Simulation summary

compound	space group	system	functional	remark	result
AlRe₂	I4/mmm, no. 139	0.2 at% Re above stoichiometry	RPBE + transition-state theory with r2SCAN vibrations	the same calculation in r2SCAN missed its lab check on diffusion in compounds; a lower path may exist	E_a(D_f.u., ⊥ c, 300 °C) for net transport of whole formula units, non-tracer 4.70 eV; log10[D_f.u. (cm² s⁻¹)] for net mass transport, not tracer diffusion, at 100 °C, ⊥ c -65.7; log10[D_f.u. (cm² s⁻¹)] for net mass transport, not tracer diffusion, at 300 °C, ⊥ c -43.5; log10[D_f.u. (cm² s⁻¹)] for net mass transport, not tracer diffusion, at 400 °C, ⊥ c -37.4
YSi	Cmcm, no. 63	0.2 at% Si above stoichiometry	r2SCAN + transition-state theory with r2SCAN vibrations	this method missed its lab check on diffusion in compounds; a lower path may exist	Arrhenius activation energy of the b-axis mass-transport diffusion coefficient of complete formula units (not a tracer coefficient) at 300 °C 3.02 eV; log10 of the mass-transport (not tracer) diffusion coefficient of whole formula units in cm²/s at 100 °C along the b axis -42.5; log10 of the mass-transport (not tracer) diffusion coefficient of whole formula units in cm²/s at 300 °C along the b axis -28.2; log10 of the mass-transport (not tracer) diffusion coefficient of whole formula units in cm²/s at 400 °C along the b axis -24.3; pre-exponential factor of the net-transport (non-tracer) diffusion coefficient of whole formula units along the b axis 0.02 cm²/s; activation volume of the effective mass-transport diffusion coefficient of complete formula units, non-tracer, ∥ b 0.17 atomic volumes
Al₂Pt	Fm-3m, no. 225	no deviation from stoichiometry	PBEsol + transition-state theory with r2SCAN vibrations	the same calculation in r2SCAN missed its lab check on diffusion in compounds; a lower path may exist	local Arrhenius slope −k_B ∂ln D/∂(1/T) at 300 °C for net-transport, non-tracer D of whole formula units 2.87 eV; log10 D of whole formula units (D in cm²/s, net transport, not tracer) at 100 °C -39.9; log10 D of whole formula units (D in cm²/s, net transport, not tracer) at 300 °C -26.4; log10 D of whole formula units (D in cm²/s, net transport, not tracer) at 400 °C -22.7
Mo₃Si	Pm-3n, no. 223	0.2 at% Mo above stoichiometry	RPBE + transition-state theory with r2SCAN vibrations	the same calculation in r2SCAN missed its lab check on diffusion in compounds; a lower path may exist	local Arrhenius slope −k_B ∂ln D/∂(1/T) at 300 °C for net-transport, non-tracer D of whole formula units 5.12 eV; log10 D of whole formula units (D in cm²/s, net transport, not tracer) at 100 °C -71.5; log10 D of whole formula units (D in cm²/s, net transport, not tracer) at 300 °C -47.4; log10 D of whole formula units (D in cm²/s, net transport, not tracer) at 400 °C -40.7
Mo₃Al₈	C2/m, no. 12	off-stoichiometric, +0.2 at.% Al, cell angle beta = 101 deg	RPBE + transition-state theory with r2SCAN vibrations	the same calculation in r2SCAN missed its lab check on diffusion in compounds; a lower path may exist	Arrhenius activation energy of the b-axis mass-transport diffusion coefficient of complete formula units (not a tracer coefficient) at 300 °C 3.72 eV; log10 of the mass-transport (not tracer) diffusion coefficient of whole formula units in cm²/s at 100 °C along the b axis -51.9; log10 of the mass-transport (not tracer) diffusion coefficient of whole formula units in cm²/s at 300 °C along the b axis -34.4; log10 of the mass-transport (not tracer) diffusion coefficient of whole formula units in cm²/s at 400 °C along the b axis -29.5
AlCu	C2/m, no. 12	at stoichiometry, unit cell with monoclinic angle β = 125°	PBEsol + transition-state theory with r2SCAN vibrations	the same calculation in r2SCAN missed its lab check on diffusion in compounds; leaves out a mechanism that could be faster; a lower path may exist	activation energy for net-transport (non-tracer) diffusion of whole formula units along the a axis at 300 °C 1.92 eV; log10 D_a of whole formula units (D_a in cm²/s, net transport along a, not tracer) at 100 °C -26.3; log10 D_a of whole formula units (D_a in cm²/s, net transport along a, not tracer) at 300 °C -17.3; log10 D_a of whole formula units (D_a in cm²/s, net transport along a, not tracer) at 400 °C -14.7
VAl₃	I4/mmm, no. 139	0.2 at% V above stoichiometry, D0_22 (tI8) polymorph	PBEsol + transition-state theory with r2SCAN vibrations	the same calculation in r2SCAN missed its lab check on diffusion in compounds; a lower path may exist	activation energy for net-transport (non-tracer) diffusion of whole formula units along the c axis at 300 °C 2.56 eV; log10[D_f.u. (cm² s⁻¹)] for net mass transport, not tracer diffusion, at 100 °C, ∥ c -37.2; log10[D_f.u. (cm² s⁻¹)] for net mass transport, not tracer diffusion, at 300 °C, ∥ c -25.0; log10[D_f.u. (cm² s⁻¹)] for net mass transport, not tracer diffusion, at 400 °C, ∥ c -21.7
W5Si3	I4/mcm	stoichiometric crystal	r2SCAN + transition-state theory with r2SCAN vibrations	this method missed its lab check on diffusion in compounds; leaves out a mechanism that could be faster; a lower path may exist	E_a(D_f.u., ⊥ c, 300 °C) for net transport of whole formula units, non-tracer 6.72 eV; log10[D_f.u. (cm² s⁻¹)] for net mass transport, not tracer diffusion, at 100 °C, ⊥ c -87.2; log10[D_f.u. (cm² s⁻¹)] for net mass transport, not tracer diffusion, at 300 °C, ⊥ c -55.6; log10[D_f.u. (cm² s⁻¹)] for net mass transport, not tracer diffusion, at 400 °C, ⊥ c -46.8; in-plane (basal) D_0 of the net-transport diffusivity of complete formula units, not tracer 3000 cm²/s; activation volume of the effective mass-transport diffusion coefficient of complete formula units, non-tracer, ⊥ c 0.87 atomic volumes
AuAl	P21/m	0.2 at.% excess Au, cell with β = 92°	r2SCAN + transition-state theory with r2SCAN vibrations	this method missed its lab check on diffusion in compounds; a lower path may exist	Arrhenius activation energy at 300 °C of the net-transport (not tracer) diffusivity of whole formula units (across (100)) 1.10 eV; log10 of the net-transport (not tracer) diffusivity of whole formula units in cm²/s at 100 °C (across (100)) -19.2; log10 of the net-transport (not tracer) diffusivity of whole formula units in cm²/s at 300 °C (across (100)) -13.9; log10 of the net-transport (not tracer) diffusivity of whole formula units in cm²/s at 400 °C (across (100)) -12.5; pre-exponential factor D_0 for net-transport (not tracer) diffusion of whole formula units across (100) 5e-05 cm²/s; activation volume of the net-transport (not tracer) diffusivity of whole formula units (across (100)) 0.73 atomic volumes
CaAl₄	I4/mmm, no. 139	0.2 at% Ca above stoichiometry	RPBE + transition-state theory with r2SCAN vibrations	the same calculation in r2SCAN missed its lab check on diffusion in compounds; a lower path may exist	activation energy for net-transport (non-tracer) diffusion of whole formula units along the c axis at 300 °C 2.08 eV; log10[D_f.u. (cm² s⁻¹)] for net mass transport, not tracer diffusion, at 100 °C, ∥ c -28.9; log10[D_f.u. (cm² s⁻¹)] for net mass transport, not tracer diffusion, at 300 °C, ∥ c -19.1; log10[D_f.u. (cm² s⁻¹)] for net mass transport, not tracer diffusion, at 400 °C, ∥ c -16.3
TiSi2	Fddd	0.2 at.% excess Si, with a the shortest axis and c the longest	r2SCAN + transition-state theory with r2SCAN vibrations	this method missed its lab check on diffusion in compounds; leaves out a mechanism that could be faster; a lower path may exist	Arrhenius activation energy of the b-axis mass-transport diffusion coefficient of complete formula units (not a tracer coefficient) at 300 °C 4.30 eV; log10 of the mass-transport (not tracer) diffusion coefficient of whole formula units in cm²/s at 100 °C along the b axis -59.6; log10 of the mass-transport (not tracer) diffusion coefficient of whole formula units in cm²/s at 300 °C along the b axis -39.3; log10 of the mass-transport (not tracer) diffusion coefficient of whole formula units in cm²/s at 400 °C along the b axis -33.7; pre-exponential factor of the net-transport (non-tracer) diffusion coefficient of whole formula units along the b axis 0.03 cm²/s; activation volume of the effective mass-transport diffusion coefficient of complete formula units, non-tracer, ∥ b 1.31 atomic volumes
Zr₂Si	I4/mcm, no. 140	0.2 at% Zr above stoichiometry	PBEsol + transition-state theory with r2SCAN vibrations	the same calculation in r2SCAN missed its lab check on diffusion in compounds; a lower path may exist	activation energy for net-transport (non-tracer) diffusion of whole formula units along the c axis at 300 °C 2.09 eV; log10[D_f.u. (cm² s⁻¹)] for net mass transport, not tracer diffusion, at 100 °C, ∥ c -33.8; log10[D_f.u. (cm² s⁻¹)] for net mass transport, not tracer diffusion, at 300 °C, ∥ c -23.9; log10[D_f.u. (cm² s⁻¹)] for net mass transport, not tracer diffusion, at 400 °C, ∥ c -21.1
Mo3Al	Pm-3n	0.2 at.% excess Al	PBEsol + transition-state theory with r2SCAN vibrations	the same calculation in r2SCAN missed its lab check on diffusion in compounds; a lower path may exist	local Arrhenius slope −k_B ∂ln D/∂(1/T) at 300 °C for net-transport, non-tracer D of whole formula units 5.52 eV; log10 D of whole formula units (D in cm²/s, net transport, not tracer) at 100 °C -76.3; log10 D of whole formula units (D in cm²/s, net transport, not tracer) at 300 °C -50.3; log10 D of whole formula units (D in cm²/s, net transport, not tracer) at 400 °C -43.1
CaSi₂	R-3m, no. 166	0.2 at% Ca above stoichiometry	RPBE + transition-state theory with r2SCAN vibrations	the same calculation in r2SCAN missed its lab check on diffusion in compounds; a lower path may exist	E_a(D_f.u., ⊥ c, 300 °C) for net transport of whole formula units, non-tracer 3.02 eV; log10[D_f.u. (cm² s⁻¹)] for net mass transport, not tracer diffusion, at 100 °C, ⊥ c -35.5; log10[D_f.u. (cm² s⁻¹)] for net mass transport, not tracer diffusion, at 300 °C, ⊥ c -23.0; log10[D_f.u. (cm² s⁻¹)] for net mass transport, not tracer diffusion, at 400 °C, ⊥ c -19.1
Al₃Os₂	I4/mmm, no. 139	no deviation from stoichiometry	PBEsol + transition-state theory with r2SCAN vibrations	the same calculation in r2SCAN missed its lab check on diffusion in compounds; a lower path may exist; uses lower magnetic states in which it wasn't relaxed	E_a(D_f.u., ⊥ c, 300 °C) for net transport of whole formula units, non-tracer 4.22 eV; log10[D_f.u. (cm² s⁻¹)] for net mass transport, not tracer diffusion, at 100 °C, ⊥ c -59.1; log10[D_f.u. (cm² s⁻¹)] for net mass transport, not tracer diffusion, at 300 °C, ⊥ c -39.3; log10[D_f.u. (cm² s⁻¹)] for net mass transport, not tracer diffusion, at 400 °C, ⊥ c -33.8
Ta₂Si	I4/mcm, no. 140	0.2 at% Ta above stoichiometry	RPBE + transition-state theory with r2SCAN vibrations	the same calculation in r2SCAN missed its lab check on diffusion in compounds; a lower path may exist	activation energy for net-transport (non-tracer) diffusion of whole formula units along the c axis at 300 °C 2.21 eV; log10[D_f.u. (cm² s⁻¹)] for net mass transport, not tracer diffusion, at 100 °C, ∥ c -33.3; log10[D_f.u. (cm² s⁻¹)] for net mass transport, not tracer diffusion, at 300 °C, ∥ c -22.9; log10[D_f.u. (cm² s⁻¹)] for net mass transport, not tracer diffusion, at 400 °C, ∥ c -20.0
Cu2Al3	P-3m1	0.2 at.% excess Cu	PBEsol + transition-state theory with r2SCAN vibrations	the same calculation in r2SCAN missed its lab check on diffusion in compounds; a lower path may exist	activation energy for net-transport (non-tracer) diffusion of whole formula units along the c axis at 300 °C 1.39 eV; log10[D_f.u. (cm² s⁻¹)] for net mass transport, not tracer diffusion, at 100 °C, ∥ c -20.1; log10[D_f.u. (cm² s⁻¹)] for net mass transport, not tracer diffusion, at 300 °C, ∥ c -13.4; log10[D_f.u. (cm² s⁻¹)] for net mass transport, not tracer diffusion, at 400 °C, ∥ c -11.6
AlOs	Pm-3m, no. 221	no deviation from stoichiometry	PBEsol + transition-state theory with r2SCAN vibrations	the same calculation in r2SCAN missed its lab check on diffusion in compounds; a lower path may exist	local Arrhenius slope −k_B ∂ln D/∂(1/T) at 300 °C for net-transport, non-tracer D of whole formula units 5.32 eV; log10 D of whole formula units (D in cm²/s, net transport, not tracer) at 100 °C -70.0; log10 D of whole formula units (D in cm²/s, net transport, not tracer) at 300 °C -44.9; log10 D of whole formula units (D in cm²/s, net transport, not tracer) at 400 °C -38.0
ScAl₂	Fd-3m, no. 227	0.2 at% Al above stoichiometry	PBEsol + transition-state theory with r2SCAN vibrations	the same calculation in r2SCAN missed its lab check on diffusion in compounds; a lower path may exist	local Arrhenius slope −k_B ∂ln D/∂(1/T) at 300 °C for net-transport, non-tracer D of whole formula units 2.23 eV; log10 D of whole formula units (D in cm²/s, net transport, not tracer) at 100 °C -32.9; log10 D of whole formula units (D in cm²/s, net transport, not tracer) at 300 °C -21.7; log10 D of whole formula units (D in cm²/s, net transport, not tracer) at 400 °C -18.8
Al2Ca	Fd-3m	stoichiometric crystal	RPBE + transition-state theory with r2SCAN vibrations	the same calculation in r2SCAN missed its lab check on diffusion in compounds; a lower path may exist	local Arrhenius slope −k_B ∂ln D/∂(1/T) at 300 °C for net-transport, non-tracer D of whole formula units 1.93 eV; log10 D of whole formula units (D in cm²/s, net transport, not tracer) at 100 °C -27.7; log10 D of whole formula units (D in cm²/s, net transport, not tracer) at 300 °C -18.6; log10 D of whole formula units (D in cm²/s, net transport, not tracer) at 400 °C -16.0
AlPt	P2₁3, no. 198	0.2 at% Al above stoichiometry	r2SCAN + transition-state theory with r2SCAN vibrations	this method missed its lab check on diffusion in compounds; a lower path may exist	local Arrhenius slope −k_B ∂ln D/∂(1/T) at 300 °C for net-transport, non-tracer D of whole formula units 2.75 eV; log10 D of whole formula units (D in cm²/s, net transport, not tracer) at 100 °C -41.9; log10 D of whole formula units (D in cm²/s, net transport, not tracer) at 300 °C -28.9; log10 D of whole formula units (D in cm²/s, net transport, not tracer) at 400 °C -25.3; D_0 for net transport of whole formula units (not tracer) 2e-05 cm²/s; V_a of D_f.u. (net-transport diffusivity of whole formula units, not tracer) 0.98 atomic volumes
Ti₅Si₃	P6₃/mcm, no. 193	no deviation from stoichiometry	RPBE + transition-state theory with r2SCAN vibrations	the same calculation in r2SCAN missed its lab check on diffusion in compounds; a lower path may exist	activation energy for net-transport (non-tracer) diffusion of whole formula units along the c axis at 300 °C 3.84 eV; log10[D_f.u. (cm² s⁻¹)] for net mass transport, not tracer diffusion, at 100 °C, ∥ c -50.8; log10[D_f.u. (cm² s⁻¹)] for net mass transport, not tracer diffusion, at 300 °C, ∥ c -32.7; log10[D_f.u. (cm² s⁻¹)] for net mass transport, not tracer diffusion, at 400 °C, ∥ c -27.7
Ni5Al3	Cmmm	stoichiometric crystal, with the a axis shorter than b	PBEsol + transition-state theory with r2SCAN vibrations	the same calculation in r2SCAN missed its lab check on diffusion in compounds; a lower path may exist	activation energy for net-transport (non-tracer) diffusion of whole formula units along the c axis at 300 °C 2.94 eV; log10[D_f.u. (cm² s⁻¹)] for net mass transport, not tracer diffusion, at 100 °C, ∥ c -40.6; log10[D_f.u. (cm² s⁻¹)] for net mass transport, not tracer diffusion, at 300 °C, ∥ c -26.8; log10[D_f.u. (cm² s⁻¹)] for net mass transport, not tracer diffusion, at 400 °C, ∥ c -22.9
TiSi	Pnma, no. 62	0.2 at% Si above stoichiometry	RPBE + transition-state theory with r2SCAN vibrations	the same calculation in r2SCAN missed its lab check on diffusion in compounds; leaves out a mechanism that could be faster; a lower path may exist	Arrhenius activation energy of the b-axis mass-transport diffusion coefficient of complete formula units (not a tracer coefficient) at 300 °C 3.31 eV; log10 of the mass-transport (not tracer) diffusion coefficient of whole formula units in cm²/s at 100 °C along the b axis -47.8; log10 of the mass-transport (not tracer) diffusion coefficient of whole formula units in cm²/s at 300 °C along the b axis -32.2; log10 of the mass-transport (not tracer) diffusion coefficient of whole formula units in cm²/s at 400 °C along the b axis -27.9